Within r²SCAN, a neutral Hf vacancy (site 1 of 2) in Hf2Se3 (#11) (30-atom simulation cell) is found to have an average outward relaxation of the first-neighbor shell around the defect of 0.009 Å and a largest atomic shift in the host crystal of 0.145 Å.

Ge incorporated on the Ga sublattice (next to 2 Ca, 8 Ga and 2 Ir) in CaIrGa4 (#51) (1 out of 16) was studied in r2SCAN+SOC, where its mean density of states in a window of roughly ±0.4 eV centred on EF equals 0.188 states/eV per atom.